Calculated properties

## bare TiN (100) substrate, C atom (bonded to 2 O and C, and to N of the surface) of intact adsorbed tBuCOOH, coverage 0.86 × 10¹⁴ cm⁻²
r2SCAN ΔSCF on r2SCAN+rVV10 geometries results
remark: not checked against measurements; at best metastable, as a reacted form is lower
initial-state part of the C 1s shift (relative to C bonded to 2 O and C in gaseous tBuCOOH, after adding the adsorbate-free surface's work function): -0.20 eV

## dissociation of adsorbed CH3OH into adsorbed CH3O and adsorbed H on the Ru/Si-terminated (110) surface of CsCl-type RuSi
RPBE//rev-vdW-DF2 results
remark: not checked against measurements
energy of reaction with all species adsorbed separately: -0.18 eV

## Σ13 (320)[001] symmetric tilt grain boundary in rock-salt TiC
r²SCAN results
distance from the centre of the largest interstitial void to the nearest atomic nucleus: 1.93 Å

## GaAs (space group F-43m), perfect screw dislocation, Burgers vector 1/2⟨110⟩, line along ⟨110⟩, core structure: shuffle set, in the middle of a six-membered ring, dipole array with cores 20 Å apart
r²SCAN results
remark: the same calculation in HSE06 missed its lab check
highest occupied level relative to the bulk VBM (bulk band gap 0.96 eV): 0.16 eV
lowest unoccupied level relative to the bulk VBM (bulk band gap 0.96 eV): 0.69 eV